Simulation summary

* MgGeO₃ ilmenite, uniaxial [11̄00] strain of -1.5%, laterally clamped: r2SCAN (remark: doubtful) hole mass (harmonic mean over directions) 1.604 m_e
* Zr₂SnSSe₅ [Cm], (001) biaxial strain, ε = +0.8%: rev-vdW-DF2 energy relative to the unstrained cell 1.046 meV/atom, mean in-plane stress, positive in tension 0.872 GPa
* Y₄BiS₃ [I4/mmm]: vdW-DF3-opt1 energy of formation -1.81 eV/atom
* Ni₂CuIn₄ [R3̄m]: HSE06 computed band gap 0.00 eV
* Hg₄SSe₂Te [P4̄m2]: MACE-MPA-0+D3(BJ) (machine-learned potential) (remark: without LO-TO splitting) top optical phonon 206 cm-1
* Pt₉AuSn₂ [P4/mmm]: HSE06 (remark: without LO-TO splitting) top optical phonon 181 cm-1
* Mn₄AuC₂As [P6̄m2]: PET-OMat-S (machine-learned potential) (remark: without LO-TO splitting) top optical phonon 577 cm-1
* C6At6 [P21/c]: rVV10 computed band gap 0.36 eV